First-principles data

At the r2SCAN+rVV10 on rescaled r2SCAN geometries level, the bound Cl–vacancy pair, with the vacancy on the Ni site, in orthorhombic NiSi (nickel monosilicide) [Pnma] (5 Ni and 1 Si neighbouring Cl, after migration of one Si from its own sublattice to that of Ni) (remark: not checked against measurements; the small cell strains the interstitial, raising its energy) shows a binding energy of interstitial Cl to the vacancy (positive if they attract, without zero-point energy) of 2.13 eV and a binding energy of interstitial Cl to the vacancy (positive if they attract, with zero-point energy from r2SCAN) of 2.13 eV.
At the HSE06 ΔSCF on r2SCAN geometries level, a Ge interstitial (Ge_i) in zinc-blende SiGe [F-43m] (an ordered alloy, charge +2, atom: Ge with 4 Si at 2.52 to 2.53 Å and 6 Ge at 2.86 Å, part of the defect) (remark: such values missed their lab check; one k-point can split like atoms by about 0.3 eV) shows a core-level Ge 2p binding-energy shift (relative to the perfect crystal) of 1.67 eV.
According to ωB97M-V/SMD//B3LYP-D4, the second TS of hydrolytic Ge–Sn bond scission by H2O in aqueous GeH3-SnH3 (a molecular model of GeSn) (3 further explicit waters, in pure water, direct path with no adduct; at this point: H transfer) has an intrinsic atomic orbital charge on the central Ge of 0.82 e and an intrinsic atomic orbital charge on the leaving Sn of 0.10 e.
According to r2SCAN, an O atom (bonded to 1 In, 1 Ga and 1 Zn; 3.36 Å from the defect) at an O vacancy holding one H (charge +1; as H on metal; the missing O was bonded to 3 Ga and 1 Zn; nearest metals Ga at 2.1 Å, Zn at 2.2 Å, Ga at 2.4 Å, Ga at 2.5 Å and Ga at 3.1 Å) in InGaZnO4 in a low-density amorphous state at 5.53 g/cm³ (remark: such values missed their lab check; a learned potential made the glass; the structure isn't a minimum in HSE06) has a quadrupole coupling C_Q of ¹⁷O of 4.03 MHz and a field-gradient asymmetry η of 0.09.
At the RPBE//rev-vdW-DF2 level, decomposition of adsorbed CCHC(O)CCHC to adsorbed CCHC(C)O and adsorbed CHC on the Mo(110) surface (remark: not checked against measurements) shows a reaction energy (each species adsorbed separately) of -0.57 eV.
At the r2SCAN+rVV10 level, germanium-doped ZrO2 in the polar Pca2_1 phase, Ge on 6.25% of cation sites ((111) layer under equibiaxial strain of -1%, one Zr30Ge2O64 special quasi-random cell, domain-wall-free polarization reversal through the tetragonal phase) shows a mean travel of the anions relative to the cations of 0.487 Å and an effective charge of an anion over its travel of -1.95 e.
According to B3LYP-D4/C-PCM, HF2⁻-induced Si–H bond rupture in SiH(SiH3)2-H (a molecular model of silicon) in aqueous media (1 further explicit water, etchant at 1 mol/L, associative path) (remark: this method missed its lab check; B3LYP-D4 and ωB97M-V disagree, so the saddle may be misplaced; with so few waters the separated reactants lie too high, so the etchant seems too reactive) has a Gibbs energy rise at 25 °C (between the two points that set ωB97M-V's barrier) of 115.6 kJ/mol.
At the r2SCAN + SOC level, rhombohedral SrNi12B6 [R-3m] (relaxed using the r2SCAN functional) shows a product ρλ of resistivity and mean free path (constant mean free path, along a) of 14.5 ×10⁻¹⁶ Ω m², a product ρλ of resistivity and mean free path (constant mean free path, along c) of 14.4 ×10⁻¹⁶ Ω m² and a product ρλ of resistivity and mean free path (constant mean free path, from the conductivity's mean over directions) of 14.5 ×10⁻¹⁶ Ω m².